First-principles data

Compound, Case, Method, Remark, Molecular ΔE_ads (negative for binding) [eV]
amorphous HfO2 with 6.7 F per nm², "Mo(CO)6 adsorbed, 1.19 nm² cell", HSE06-D3(BJ)//r2SCAN+rVV10, not checked against measurements; includes a rearrangement of the surface; one patch of a glass that a learned potential made; the slab has a lower form, -0.99
clean (10-10) facet of Ru, "MoCl5 adsorbed on a full inhibitor layer of (dimethylamino)trimethylsilane (bound by SiMe3(NMe2) → SiC5H14N* + ½ H2; 2.2 per nm²), less one molecule per cell,, 0.92 nm² surface unit cell", optB88-vdW//r2SCAN+rVV10, "not checked against measurements; its electronic state is in doubt; r2SCAN+rVV10's magnetism here may be an artefact; the inhibitors move aside, over an unknown barrier", -5.82
clean (110) facet of W, "triethylaluminium adsorbed on a full inhibitor layer of aniline (bound by aniline → C6H6N* + ½ H2; 2.7 per nm²), less one molecule per cell,, 1.48 nm² surface unit cell", rev-vdW-DF2//r2SCAN+rVV10, not checked against measurements, -1.71
a-Si3N4 slab terminated by NH2 (4.3 nm⁻²) and NH (4.3 nm⁻²), "H2O adsorbed on a full inhibitor layer of butyltrihydroxysilane (bound by Si(nBu)(OH)3 + NH2* → SiC4H11O3* + NH3; 3.4 per nm²), 1.16 nm² surface unit cell", rev-vdW-DF2//r2SCAN+rVV10, r2SCAN+rVV10 missed its lab check on layers' densities and losses; one patch of a glass that a learned potential made; the slab has a lower form, -0.49
amorphous Al2O3 film surface with an areal OH density of 7.2/nm², "MoCl5 adsorbed on a full inhibitor layer of FC6H4NH2 (bound by FC6H4NH2 + OH* → C6H5NF* + H2O; 3.6 per nm²), 1.11 nm² surface unit cell", rev-vdW-DF2//r2SCAN+rVV10, "not checked against measurements; one patch of a glass that a learned potential made; the adsorbed precursor is ionized, so this holds only at about one per cell; the slab has a lower form", -0.64
bare Cu(111), "(ethylcyclopentadienyl)(pyrrolyl)ruthenium adsorbed on a full inhibitor layer of aniline (bound by aniline → C6H6N* + ½ H2; 5.4 per nm²), less one molecule per cell,, 1.48 nm² cell", rev-vdW-DF2//r2SCAN+rVV10, not checked against measurements, -0.53
clean (110) facet of Mo, "MoF6 adsorbed on a full inhibitor layer of butanal (bound by butanal → C4H7O* + ½ H2; 5.9 per nm²), 1.54 nm² surface unit cell", rev-vdW-DF2//r2SCAN+rVV10, "not checked against measurements; the adsorbed precursor is ionized, so this holds only at about one per cell", -1.34
amorphous SiO2 film surface with an areal OH density of 4.1/nm², "bis(cyclopentadienyl)nickel adsorbed, 1.45 nm² surface unit cell", r2SCAN+rVV10, not checked against measurements; one patch of a glass that a learned potential made; the slab has a lower form, -0.85